Computed values

| Crystal | Space group | System | Method | Remark | E_form [eV atom⁻¹] |
|---|---|---|---|---|---|
| Cd3Ga2SnO8 | Cm | - | DFT (PBE) | doubtful: it includes the strain energy of another functional's geometry | -1.38 |
| Sc3Sb2AsSe3Te6 | - | two-dimensional structure | PW91 | doubtful: it includes the strain energy of another functional's geometry | -0.73 |
| Sc3AlInN5 | No. 63 | - | r2SCAN meta-GGA | - | -1.50 |
| BiSbSeTe2 | Pm | - | DFT (PBE) | doubtful: it includes the strain energy of another functional's geometry | -0.21 |
| V2NbTe6 | No. 12 | - | MACE-MPA-0 (machine-learned potential) | - | -0.40 |
| Ag2HgSiTe4 | No. 121 | - | MACE-MPA-0 (machine-learned potential) | - | -0.14 |
| ordered MoSe0.5Te1.5 | No. 31 | two-dimensional structure, 1 layer | rev-vdW-DF2 | - | -0.24 |
| ZnSnS2 | No. 160 | - | MACE-MPA-0 (machine-learned potential) | doubtful: it includes the strain energy of another functional's geometry | -0.47 |
| CuAgIn2S4 | No. 40 | - | DFT (PBE) | doubtful: it includes the strain energy of another functional's geometry | -0.41 |
| HfZrTiSe6 | No. 149 | - | DFT-LDA | doubtful: it includes the strain energy of another functional's geometry | -1.25 |
| InGa4Al3SbAs7 | Pm | - | DFT (PBEsol) | - | -0.29 |
| Al3P2As | No. 21 | - | PBE+D3(BJ) | - | -0.56 |